When Heusler Co2MnSn(100) on top of cubic SrS(100) is calculated with r2SCAN+rVV10 (remark: this method failed a lab check: work of separation), the work per unit area to separate the interface into two free surfaces is 1.25 J m-2.
When rutile RuO2(100) on top of CrB-type NiB(010), lattice match 2 is calculated with r2SCAN+rVV10, the work per unit area to separate the interface into two free surfaces is 1.54 J m-2, the closest atomic contact across the interface is 1.83 Å and the work function difference (film minus the substrate) is 0.715 eV.
We ran r2SCAN+rVV10 on orthorhombic GeSe(001) on top of monoclinic HfSe3(001) and found that its work per unit area to separate the interface into two free surfaces is 0.255 J m-2, its closest atomic contact across the interface is 3.40 Å and its interface dipole potential step ΔV is 0.0413 eV.
When hexagonal C(0001) on top of α-Mg3Sb2(10-11) is calculated with r2SCAN+rVV10 (remark: this method failed a lab check: work of separation), the work per unit area to separate the interface into two free surfaces is 0.323 J m-2.
We ran r2SCAN+rVV10 on fcc Pt(110) on top of 4H-CdBr2(0001) [4H polytype] (remark: this method failed a lab check: work of separation) and found that its work per unit area to separate the interface into two free surfaces is 0.571 J m-2.
When hexagonal Ru(10-11) on top of rhombohedral Pd20Te7(11-20) is calculated with r2SCAN+rVV10, the work per unit area to separate the interface into two free surfaces is 3.43 J m-2, the closest atomic contact across the interface is 2.53 Å and the work function difference (film minus the substrate) is 0.171 eV.
We ran r2SCAN+rVV10 on Al3Sc(111) on Al-ended Nb2AlC(0001) (211 MAX structure) and found that its reversible work per unit area to separate the interface into two free surfaces is 2.59 J m-2, its work of adhesion (capped at twice the metal surface energy) is 2.59 J m-2, its wetting angle θ is 43.6 deg and its vertical distance across the interface is 2.40 Å.
When Ag(111) on LiYF4(112) (scheelite structure) is calculated with r2SCAN+rVV10 (remark: this method failed a lab check: a work of adhesion's change between two substrates), the reversible work per unit area to separate the interface into two free surfaces is 0.400 J m-2, the work of adhesion (capped at twice the metal surface energy) is 0.397 J m-2 and the wetting angle θ is 133 deg.
We ran r2SCAN+rVV10 on body-centered tetragonal In(110) on top of orthorhombic PbO(100), lattice match 2 (remark: this method failed a lab check: work of separation) and found that its work per unit area to separate the interface into two free surfaces is 0.404 J m-2.
We ran r2SCAN+rVV10 on orthorhombic CaSO4(100) on top of zircon-type CaCrO4(100) and found that its work per unit area to separate the interface into two free surfaces is 0.935 J m-2, its closest atomic contact across the interface is 2.35 Å and its interface dipole potential step ΔV is -0.00514 eV.
We ran r2SCAN+rVV10 on cubic KBr(110) on top of cubic GaAs(110) and found that its work per unit area to separate the interface into two free surfaces is 0.239 J m-2, its closest atomic contact across the interface is 2.56 Å and its interface dipole potential step ΔV is -1.15 eV.
We ran r2SCAN+rVV10 on tetragonal Ti5Si4(101) on top of cubic BAs(110), lattice match 2 (remark: this method failed a lab check: work of separation) and found that its work per unit area to separate the interface into two free surfaces is 2.31 J m-2.
When Pbcm CaNb2O4(011) on Cmcm TlI(010) is calculated with r2SCAN+rVV10, the work per unit area to separate the interface into two free surfaces is 0.811 J m-2, the closest atomic contact across the interface is 2.72 Å and the interface dipole potential step ΔV is -0.164 eV.
We ran r2SCAN+rVV10 on Im-3m Na(110) on P63mc MgTe(10-10) (remark: this method failed a lab check: work of separation) and found that its work per unit area to separate the interface into two free surfaces is 0.446 J m-2.
When F-43m InAs(110) on R-3 CaSnO3(01-12) is calculated with r2SCAN+rVV10, the work per unit area to separate the interface into two free surfaces is 0.665 J m-2, the closest atomic contact across the interface is 2.19 Å and the interface dipole potential step ΔV is 0.897 eV.
When hexagonal Mg(0001) on top of cubic CaS(100) is calculated with r2SCAN+rVV10 (remark: this method failed a lab check: work of separation), the work per unit area to separate the interface into two free surfaces is 0.445 J m-2.
We ran r2SCAN+rVV10 on P63/mmc Ti2AlN(0001) on P-1 In4Sn3O12(001) (remark: this method failed a lab check: work of separation) and found that its work per unit area to separate the interface into two free surfaces is 5.09 J m-2.
We ran r2SCAN+rVV10 on fcc Pt(111) on top of monoclinic Ta2O5(100) (remark: this method failed a lab check: work of separation) and found that its work per unit area to separate the interface into two free surfaces is 1.23 J m-2.
When cubic CsF(110) on top of SnSe(100) [Pnma] is calculated with r2SCAN+rVV10, the work per unit area to separate the interface into two free surfaces is 0.340 J m-2, the closest atomic contact across the interface is 2.19 Å and the interface dipole potential step ΔV is -1.58 eV.
We ran r2SCAN+rVV10 on cubic ScS(100) on top of orthorhombic Y3GaO6(110) (remark: this method failed a lab check: work of separation) and found that its work per unit area to separate the interface into two free surfaces is 1.02 J m-2.
We ran r2SCAN+rVV10 on cubic PbS(100) on top of tetragonal ZnSnAs2(100) and found that its work per unit area to separate the interface into two free surfaces is 0.768 J m-2, its closest atomic contact across the interface is 2.49 Å and its interface dipole potential step ΔV is -0.810 eV.
When tetragonal Cu2ZnGeS4(001) on top of rhombohedral Bi2Te3(0001) is calculated with r2SCAN+rVV10, the work per unit area to separate the interface into two free surfaces is 0.425 J m-2, the closest atomic contact across the interface is 2.59 Å and the interface dipole potential step ΔV is 0.369 eV.
When cubic LaS(100) on top of hexagonal TaB2(10-11) is calculated with r2SCAN+rVV10, the work per unit area to separate the interface into two free surfaces is 1.95 J m-2, the closest atomic contact across the interface is 2.60 Å and the work function difference (film minus the substrate) is -2.47 eV.
When fcc Cu(111) on top of cubic TiRu(111) is calculated with r2SCAN+rVV10, the work per unit area to separate the interface into two free surfaces is 3.68 J m-2, the closest atomic contact across the interface is 2.44 Å and the work function difference (film minus the substrate) is 0.722 eV.